Be₃CdS₄ (space group P4̄3m) (on the lattice of Be3ZnS4) was studied in r2SCAN, where its bulk modulus equals 115 GPa.

Co3Ni2Cu2 (space group C2/m) was studied in EAM (force field), where its bulk modulus equals 160 GPa.

Within r2SCAN, CoNiCu₃Al₅ (space group P4mm) is found to have a bulk modulus of 152 GPa.

Within GFN1-xTB (tight binding), Ag8Ga (space group I4/mmm) is found to have a bulk modulus of 98 GPa.

CaTiN2O8 (space group P-3) was studied in r2SCAN, where its bulk modulus equals 79 GPa.

Within MACE-MPA-0 (machine-learned potential), SrZrTeO6 (space group P312) is found to have a bulk modulus of 84 GPa.

Within r2SCAN, Y₂InAlN₄ (space group C2/m) is found to have a bulk modulus of 184 GPa.

PtNi2CuCo4 (space group P4mm) was studied in PBEsol, where its bulk modulus equals 227 GPa.

NaBaHgSb (space group F-43m) was studied in LDA, where its bulk modulus equals 39 GPa.

Within HSE06, BiIn₂FeO₆ (space group R3) (remark: not the ground state) is found to have a bulk modulus of 169 GPa.

Cs2YScO4 (space group P-3m1) was studied in PBEsol, where its bulk modulus equals 94 GPa.

Within PBEsol, Ga₄AsBi₃ (space group P4̄3m) is found to have a bulk modulus of 47 GPa.